Calculated properties

diamond (carbon), substitutional Cl atom (Cl_C), +2 charge state with 1 unpaired e⁻, excluding scattering by free carriers | HSE06 (partly with r2SCAN force constants) + T-matrix and Boltzmann transport (remark: the same calculation in r2SCAN missed its lab check on dopants that give free carriers; leaves out scattering by the defect's spin or reorientation; from a small supercell, whose images affect the defect strongly; the force constants are rough) | lattice heat conductivity for 1 × 10¹⁷ defects per cubic centimetre at room temperature 2590 W/m-K | phononic thermal conductivity at room temperature with 1 × 10¹⁸ defects per cubic centimeter 2380 W/m-K | lattice thermal conductivity (LTC) with 1 × 10^19 defects/cm^3 at room temperature 1550 W/m-K | phonon thermal conductivity at room temperature and a defect density of 1 × 10²⁰ cm⁻³ 591 W/m-K
IGZO (ZnInGaO4) (R3m), substitutional Nb impurity at the Zn site (Nb_Zn), orientationally averaged, ordered configuration, 1×10²⁰ cm⁻³ defects in the +3 charge state, without scattering by free carriers | HSE06 (partly with r2SCAN force constants) + T-matrix and Boltzmann transport (remark: the same calculation in r2SCAN missed its lab check on dopants that give free carriers; the real, disordered material conducts heat much less well) | phonon thermal conductivity at room temperature with the defect's mass mismatch but unchanged force constants 24.5 W/m-K
wurtzite AlN (P63mc), As on N's site, neutral, 1e20 defects/cm³ | PBEsol (partly with r2SCAN force constants) + T-matrix and Boltzmann transport (remark: the same calculation in r2SCAN missed its lab check) | phonon thermal conductivity normal to the c-axis at room temperature 120 W/m-K | c-axis lattice thermal conductivity κL at room temperature 119 W/m-K
β-trisilicon tetranitride, substitutional Fe impurity at the Si site (Fe_Si), charge state -2, 4 unpaired electrons, free-carrier scattering neglected, directionally averaged | PBEsol (partly with r2SCAN force constants) + T-matrix and Boltzmann transport (remark: the same calculation in r2SCAN missed its lab check on dopants that give free carriers; the defect's scattering is probably a little low; leaves out scattering by the defect's spin or reorientation; may not be converged in the phonon mesh; rough, as it's largely extrapolated to long waves; this method makes the pure crystal's conductivity far too high; sensitive to a small gap between the defect's levels) | phonon thermal conductivity at room temperature and a defect density of 1 × 10²¹ cm⁻³ 22.0 W/m-K
4H-carborundum, substitutional As impurity at the Si site (As_Si), 4H, Si(k) site, q = +1, defect concentration 1×10²⁰ cm⁻³, free-carrier scattering neglected, directionally averaged | HSE06 (partly with r2SCAN force constants) + T-matrix and Boltzmann transport (remark: the same calculation in r2SCAN missed its lab check on dopants that give free carriers; the defect's scattering is probably a little low) | lattice thermal conductivity κL at room temperature including only the force-constant perturbation of the defect 458 W/m-K
zinc blende gallium monophosphide (F-43m), substitutional F impurity at the P site (F_P), charge state +2, off-center F, free-carrier scattering neglected, defect concentration 1×10²⁰ cm⁻³ | r2SCAN + T-matrix and Boltzmann transport (remark: this method missed its lab check on dopants that give free carriers; the defect's scattering is probably a little low) | lattice thermal conductivity κL at room temperature for a boundary mean free path of 20 nm 5.60 W/m-K | lattice thermal conductivity κL at room temperature for a boundary mean free path of 100 nm 10.1 W/m-K | lattice thermal conductivity κL at room temperature for a boundary mean free path of 1000 nm 16.2 W/m-K
α-Al2O3 (R-3c), V on Al's site, charge -1, 3 unpaired electrons, no free-carrier scattering, 1e20 defects/cm³, averaged over directions | r2SCAN + T-matrix and Boltzmann transport (remark: this method missed its lab check on dopants that give free carriers; the defect's scattering is probably a little low; leaves out scattering by the defect's spin or reorientation) | lattice thermal conductivity κL at room temperature including only the force-constant perturbation of the defect 36.4 W/m-K
beta-gallium sesquioxide, substitutional In impurity at the Ga site (In_Ga), Ga(oct) site, charge state 0, directional average | r2SCAN + T-matrix and Boltzmann transport (remark: this method missed its lab check) | lattice heat conductivity for 1 × 10¹⁷ defects per cubic centimetre at room temperature 18.7 W/m-K | phononic thermal conductivity at room temperature with 1 × 10¹⁸ defects per cubic centimeter 18.7 W/m-K | lattice thermal conductivity (LTC) with 1 × 10^19 defects/cm^3 at room temperature 18.5 W/m-K | phonon thermal conductivity at room temperature and a defect density of 1 × 10²⁰ cm⁻³ 16.9 W/m-K | phonon thermal conductivity at room temperature and a defect density of 1 × 10²¹ cm⁻³ 11.6 W/m-K
zinc blende gallium monoarsenide, substitutional O impurity at the As site (O_As), charge state 0, 1 unpaired spin, O displaced from the lattice site | r2SCAN + T-matrix and Boltzmann transport (remark: this method missed its lab check; leaves out scattering by the defect's spin or reorientation) | lattice heat conductivity for 1 × 10¹⁷ defects per cubic centimetre at room temperature 42.5 W/m-K | phononic thermal conductivity at room temperature with 1 × 10¹⁸ defects per cubic centimeter 41.7 W/m-K | lattice thermal conductivity (LTC) with 1 × 10^19 defects/cm^3 at room temperature 36.1 W/m-K | phonon thermal conductivity at room temperature and a defect density of 1 × 10²⁰ cm⁻³ 20.6 W/m-K | phonon thermal conductivity at room temperature and a defect density of 1 × 10²¹ cm⁻³ 7.78 W/m-K
BN (F-43m), La on B's site, neutral | PBEsol (partly with r2SCAN force constants) + T-matrix and Boltzmann transport (remark: the same calculation in r2SCAN missed its lab check; from a small supercell, whose images affect the defect strongly) | lattice heat conductivity for 1 × 10¹⁷ defects per cubic centimetre at room temperature 861 W/m-K | phononic thermal conductivity at room temperature with 1 × 10¹⁸ defects per cubic centimeter 818 W/m-K | lattice thermal conductivity (LTC) with 1 × 10^19 defects/cm^3 at room temperature 637 W/m-K | phonon thermal conductivity at room temperature and a defect density of 1 × 10²⁰ cm⁻³ 257 W/m-K | phonon thermal conductivity at room temperature and a defect density of 1 × 10²¹ cm⁻³ 57.8 W/m-K
wurtzite zinc monoxide (P6_3mc), substitutional Sb impurity at the Zn site (Sb_Zn), defect charge +3, concentration 1e20 cm⁻³, carrier-phonon scattering not included | PBEsol (partly with r2SCAN force constants) + T-matrix and Boltzmann transport (remark: the same calculation in r2SCAN missed its lab check on dopants that give free carriers; the defect's scattering is probably a little low; the change in the bonds probably reaches beyond the atoms calculated) | phonon thermal conductivity normal to the c-axis at room temperature 23.1 W/m-K | c-axis lattice thermal conductivity κL at room temperature 21.7 W/m-K
zinc blende boron monophosphide, substitutional Sn impurity at the P site (Sn_P), defect charge -1, concentration 1e20 cm⁻³, carrier-phonon scattering not included | HSE06 (partly with r2SCAN force constants) + T-matrix and Boltzmann transport (remark: the same calculation in r2SCAN missed its lab check on dopants that give free carriers) | lattice thermal conductivity κL at room temperature for a boundary mean free path of 20 nm 28.0 W/m-K | lattice thermal conductivity κL at room temperature for a boundary mean free path of 100 nm 61.7 W/m-K | lattice thermal conductivity κL at room temperature for a boundary mean free path of 1000 nm 97.8 W/m-K
c-elemental silicon, substitutional O atom (O_Si), q = -1, S = 1/2, O displaced into an interstitial-vacancy-like configuration, defect density 1e20 cm⁻³, without electron-phonon scattering | PBEsol (partly with r2SCAN force constants) + T-matrix and Boltzmann transport (remark: the same calculation in r2SCAN missed its lab check on dopants that give free carriers; leaves out scattering by the defect's spin or reorientation; from a small supercell, whose images affect the defect strongly; rough, as an atom is too loosely held to be harmonic; sensitive to a small gap between the defect's levels) | phonon thermal conductivity at room temperature with the defect's mass mismatch but unchanged force constants 124 W/m-K | lattice thermal conductivity κL at room temperature including only the force-constant perturbation of the defect 45.7 W/m-K
B3 aluminium arsenide, substitutional Si impurity at the As site (Si_As), q = -1, no scattering by free electrons or holes | PBEsol (partly with r2SCAN force constants) + T-matrix and Boltzmann transport (remark: the same calculation in r2SCAN missed its lab check on dopants that give free carriers; the defect's scattering is probably a little low) | lattice heat conductivity for 1 × 10¹⁷ defects per cubic centimetre at room temperature 70.5 W/m-K | phononic thermal conductivity at room temperature with 1 × 10¹⁸ defects per cubic centimeter 70.2 W/m-K | lattice thermal conductivity (LTC) with 1 × 10^19 defects/cm^3 at room temperature 67.0 W/m-K | phonon thermal conductivity at room temperature and a defect density of 1 × 10²⁰ cm⁻³ 51.0 W/m-K | phonon thermal conductivity at room temperature and a defect density of 1 × 10²¹ cm⁻³ 22.8 W/m-K